compound, symmetry, system, functional, result
SnV3O9, Cc, -, r2SCAN+U, cell volume per atom 16.2 Å^3/atom
(100) HfZr4C4 surface, P-1, -, r²SCAN, γ_surf 1.85 J/m²
Mg4ZnSe5, R3m, "neutral Se vacancy, Se-rich", HSE, formation enthalpy 4.10 eV
Y2Te5O13, P-1, -, derived from a search for surface states (r2SCAN), surface band gap as a percentage of the bulk gap at the semi-local level 98 %